First-principles data

wurtzite gallium nitride by HSE06 with spin-orbit coupling => ΔE_valley (VBM, HSE06) 0.000 meV, proportion of Rashba-type spin texture at the CB edge calculated with HSE06 0.00 %, Rashba contribution to the spin texture at the valence band edge (HSE06) 0.00 %
phosphorus trioxide (space group P2₁/m, monoclinic) by HSE06 with spin-orbit coupling => ΔE_valley (VBM, HSE06) 0.000 meV, proportion of Rashba-type spin texture at the CB edge calculated with HSE06 0.00 %, Rashba contribution to the spin texture at the valence band edge (HSE06) 0.00 %
Ca3 Ga1 O7 Sb1 (space group I4mm, tetragonal) by HSE06 with spin-orbit coupling => ΔE_valley (VBM, HSE06) 0.000 meV
tetragonal thallium monosulfide (space group I4/mcm, tetragonal) by HSE06 with spin-orbit coupling => ΔE_valley (VBM, HSE06) 0.000 meV, proportion of Rashba-type spin texture at the CB edge calculated with HSE06 0.00 %, Rashba contribution to the spin texture at the valence band edge (HSE06) 0.00 %